r2SCAN gives Au1 Ba1 Ga2 Zn1 in I-4m2, #119 a bulk modulus B of 59 GPa.

r²SCAN+rVV10 gives palladium(II) bromide in C2/c, #15 a bulk modulus B of 16 GPa.

r²SCAN+U predicts that Ca1 O4 V2 in C2221, #20 has a bulk modulus B of 183 GPa.

r2SCAN predicts that Co1 Hf2 Mn1 in Fm-3m, #225 has a bulk modulus B of 163 GPa.